Calculated properties

elementary step MoH₂* + * → MoH* + H* on Mo(321) by rev-vdW-DF2 (remark: this method puts whole depositions too far uphill) → ΔE_rxn (species adsorbed separately) -0.12 eV
elementary step SiH₂OH* + * → SiH₂* + OH* on Ru(101̄1) by r²SCAN+rVV10//rev-vdW-DF2 (remark: not checked against measurements) → ΔE_rxn (species adsorbed separately) 0.39 eV